Calculated properties

orthorhombic S2 Se1 Y2 (Immm) was studied in r2SCAN meta-GGA, where its bulk elastic modulus equals 55 GPa.